Simulation summary

| Crystal | Space group | Theory | Result |
|---|---|---|---|
| CaCu2In | R-3m | WC | density of states within about 0.2 eV of the Fermi level 0.422 states/eV per atom; mean Fermi velocity 7.532 10⁵ m/s |
| IrNiPd4 | Amm2 | r²SCAN | density of states within about 0.2 eV of the Fermi level 1.020 states/eV per atom; spin polarisation near the Fermi level -27.69 %; largest spin moment on one atom 1.205 μB |